First-principles data

With r2SCAN with HSE06 band edges, we obtain for TiS on 4H-SiC(0001) (remark: this method failed its lab check) an electron barrier of -0.32 eV and a hole barrier of 3.46 eV.